monoclinic HfO2 (P21/c), S on O's site next to interstitial H, on the O site with 3 Hf neighbours at a mean 2.08 Å, net spin 0 μB at charge +1 and 1 μB at charge 0 by HISS (remark: one charge is never the lowest (negative U); from an extrapolated curve; such values missed their lab check) => E(q = 0, R_eq of q = +1) − E(q = 0, R_eq of q = 0) 0.88 eV, HR factor, q = 0, starting at the q = +1 geometry 24